According to r2SCAN+rVV10, an isolated Sn adatom on O-terminated TiN(111) (a full O monolayer in place of the next N layer) (remark: an idealized termination) has a closest O separation at the energetically most favourable adsorption site of 2.17 Å, an adatom z coordinate at its ground-state site, with the clean surface's topmost atom at z = 0 of 1.59 Å, a QTAIM (Bader) charge at the minimum-energy site of 1.44 e and an absolute Hirshfeld spin moment of the adatom at its most stable site of 0.00 μB.